DFT results

* α-quartz SiO₂ [P3₂21], Be interstitial defect (Beᵢ), in the most stable geometry along its diffusion pathway: DFT (PBEsol) (remark: not checked against measurements) lowest principal value of the elastic dipole (positive if it expands the crystal) (charge +2, Fermi level at the valence band top) -1.2 eV, middle principal value of the elastic dipole (positive if it expands the crystal) (charge +2, Fermi level at the valence band top) -0.8 eV, highest principal value of the elastic dipole (positive if it expands the crystal) (charge +2, Fermi level at the valence band top) 0.2 eV
* anatase TiO₂, migration of the In interstitial, path: the lowest for long-range travel, charge +3: DFT (r2SCAN) (remark: not checked against measurements) lowest principal value of the saddle's elastic dipole less the ground state's orientation average (positive if it expands the crystal) -19.7 eV, middle principal value of the saddle's elastic dipole less the ground state's orientation average (positive if it expands the crystal) -5.4 eV, highest principal value of the saddle's elastic dipole less the ground state's orientation average (positive if it expands the crystal) 1.8 eV
* F solutes at the symmetric Σ7 (213̄0)[0001] tilt boundary in hcp Ru, substitutional (Ru replaced), solute loading 3.28 atoms per nm²: DFT (r2SCAN) (remark: the solute changed the boundary's structure) shortest F-Ru distance 2.04 Å, Bader charge of the F solute -0.72 e, expansion normal to the boundary, relative to the clean one -0.27 Å
* clean Mo(110) surface, Mo(C6H6)2 adsorbed on a full inhibitor layer of (dimethylamino)trimethylsilane (bound by SiMe3(NMe2) → SiC5H14N* + ½ H2; 2.0 per nm²), less one molecule per cell,, lateral cell area: 1.54 nm²: transition-state theory on rev-vdW-DF2//r2SCAN+rVV10 (remark: not checked against measurements; a structure isn't fully relaxed; with estimated vibrations) Arrhenius activation energy of molecular desorption (250 °C) 2.97 eV, log10 of the rate constant of molecular desorption in s⁻¹ (150 °C) -17.6, log10 of the rate constant of molecular desorption in s⁻¹ (250 °C) -10.8, log10 of the rate constant of molecular desorption in s⁻¹ (350 °C) -6.3
* a-InGaZnO (In:Ga:Zn = 1:2:1), O atom (bonded to 1 In and 2 Ga; 3.53 Å from the defect) at an O vacancy (charge 0; the missing O was bonded to 1 Ga and 3 Zn; nearest metals Zn at 1.5 Å, Zn at 1.6 Å, Zn at 1.6 Å, Ga at 2.7 Å and In at 3.5 Å): HSE06 on r2SCAN geometries (remark: such values missed their lab check; a learned potential made the glass) quadrupole coupling C_Q of ¹⁷O 6.31 MHz
* bare Ru(0001) versus α-cristobalite SiO2(101) with 4.9 Cl per nm², initial uptake of tricarbonyl(trimethylenemethane)ruthenium with no inhibitor, precursor supplied at 10 Pa: transition-state theory on optB88-vdW//r2SCAN+rVV10 (no better than guessing on published processes) (remark: r2SCAN+rVV10 missed its lab check on sticking probabilities; first steps on ideal surfaces, not a film's selectivity; this approach missed its lab check on selectivity; uptake on Ru(0001) may be too high) log10 of the uptake rate on Ru(0001) over that on chlorinated cristobalite (150 °C) 17.6, log10 of the uptake rate on Ru(0001) over that on chlorinated cristobalite (250 °C) 14.8, log10 of the uptake rate on Ru(0001) over that on chlorinated cristobalite (350 °C) 12.9
* amorphous Al2O3, reaction Al-O + CH3OH → Al-OCH3 + H-O of one molecule with one Al-O bond, at one 1.81 Å bond picked as typical, with the attacked Al bonded to 4 O, and the leaving O to 4 Al at angles of 105°, 106° and 109° to the bond: r2SCAN on r2SCAN+rVV10 geometries (remark: barely checked against measurements; a learned potential made the glass; other bonds change too; probably about 0.2 eV too low, to judge by coupled cluster on molecules; the search is unsure in glasses with a metal; includes a lasting rearrangement of the glass; a higher saddle may lie on the way) transition-state energy (relative to the free gas and the empty glass) 5.61 eV
* amorphous InGaZnO₄ with a low mass density of 4.75 g cm⁻³, O atom (bonded to 2 In and 1 Ga at 1.83 to 2.13 Å), no defects, quench #8: r2SCAN with semicore states (remark: such values missed their lab check; a learned potential made the glass) quadrupole coupling C_Q of ¹⁷O 4.34 MHz
* amorphous In-Ga mixed oxide with a molar In-to-Ga ratio of 1:5, Ga atom (neighbours O at 1.80, 1.85 and 1.93 Å; H at 1.59 Å; nearest metal Ga at 2.72 Å; 1.59 Å from the defect) at an O vacancy holding one H (charge +1; as H on metal; the missing O was bonded to 3 Ga; nearest metals Ga at 1.8 Å, Ga at 2.2 Å, Ga at 2.3 Å, Ga at 2.8 Å and Ga at 3.4 Å): DFT (r2SCAN) (remark: not checked against measurements; a learned potential made the glass; without the cell's charged background, about 0.2 eV higher per unit of positive charge; with the core hole its sign may differ) initial-state Ga 1s binding-energy shift (relative to its element's mean in the defect-free film) 0.42 eV, initial-state Ga 1s binding-energy shift (relative to the same atom without the defect) 0.32 eV
* a free-standing (110) film of 4 cation layers cut from tetragonal (P42/nmc) HfO2, indexed on a 3.6 × 3.6 × 5.2 Å cell, bare, held to its symmetry: PBEsol on r2SCAN+rVV10 geometries (remark: not checked against measurements; keeps its phase only while its symmetry is held) surface energy (mean of both faces) 2.15 J/m², energy relative to the bulk monoclinic (P21/c) phase 1006.1 meV per cation, magnitude of the difference between its faces' vacuum levels 0.00 eV
* Ag + Cs system (two neutral atoms in free space), lowest electronic state found, relative to the separated-atom limit: scalar-relativistic Hartree-Fock (remark: not checked against measurements) interaction energy (0.8 Å apart) 734.0 eV, interaction energy (0.9 Å apart) 469.7 eV, interaction energy (1 Å apart) 297.1 eV, interaction energy (1.1 Å apart) 189.0 eV, interaction energy (1.2 Å apart) 122.1 eV, interaction energy (1.3 Å apart) 80.42 eV
* 0.25 ML O(fcc)/Ir(111)-(2×2), Cl atom (bonded to Si; one of 3 alike) of intact adsorbed SiCl4, coverage = 0.98/nm2: PBEsol ΔSCF on r2SCAN+rVV10 geometries (remark: not checked against measurements; at best metastable, as a reacted form is lower) core-level Cl 2p3/2 binding-energy shift (relative to Cl bonded to Si in gaseous SiCl4, after adding the adsorbate-free surface's work function) -0.94 eV
* He + Hg system (two neutral atoms in free space), lowest state identified, spin-unrestricted SCF: scalar-relativistic ωB97M-V (remark: unlike r2SCAN's) net number of unpaired spins (0.35 Å apart) 0.00, net number of unpaired spins (0.4 Å apart) 0.00
* aqueous-phase Zr–O bond scission by HF + H₃O⁺ in the ZrO₂ model cluster ZrF₃-OZr(OH)₃, reactants plus 3 explicit H2O, preformed etchant complex conc. 1 M, incoming group attaches to the metal first: ωB97M-V/C-PCM//B3LYP-D4 (remark: this method missed its lab check; includes the metal's uptake of water; the metal may hold too few waters; forms with a further bridge, which can be much lower, were left out) Gibbs energy of the reactant complex relative to the separated reactants (25 °C) -166.9 kJ/mol, Gibbs energy of the first transition state relative to the separated reactants (Zr-F forms, 25 °C) -129.9 kJ/mol, Gibbs energy of the first intermediate relative to the separated reactants (with the bond whole and a new group other than water on the metal, 25 °C) -212.2 kJ/mol, Gibbs energy of the second transition state relative to the separated reactants (2 H transfers, 25 °C) -161.0 kJ/mol, Gibbs energy of the second intermediate relative to the separated reactants (with the bond whole and a new group other than water on the metal, 25 °C) -158.9 kJ/mol, Gibbs energy of the third transition state relative to the separated reactants (Zr-O breaks, 25 °C) -145.9 kJ/mol
* unsupported 8-cation-layer (101) slab cleaved from ferroelectric o-ZrO₂ (Pca21), polar axis c, in-plane lattice relaxed, with areas as cut, with 1 × (OH⁻ added on the positive face and H⁺ added on the negative face) per 37 Å² cell: LDA on r2SCAN+rVV10 geometries (remark: not checked against measurements) surface energy (mean of both faces, relative to the crystal and free H2O at 0 K) 1.17 J/m², energy relative to the bulk monoclinic (P21/c) phase and free H2O at 0 K 378.7 meV per cation, energy of the crystal that it was cut from relative to the bulk monoclinic (P21/c) phase 40.1 meV per cation
* gaseous FeI2, name: iron diiodide: binary-encounter-Bethe (BEB) theory on Hartree-Fock orbitals with an ωB97M-V threshold (remark: not checked against measurements; its ionization threshold is unsure; Hartree-Fock's electronic state may differ from DFT's) electron-impact ionization rate coefficient (Maxwellian electrons, kT = 2 eV) 6.9e-16 m³/s, electron-impact ionization rate coefficient (Maxwellian electrons, kT = 3 eV) 5.1e-15 m³/s, electron-impact ionization rate coefficient (Maxwellian electrons, kT = 5 eV) 2.8e-14 m³/s, electron-impact ionization rate coefficient (Maxwellian electrons, kT = 10 eV) 1.2e-13 m³/s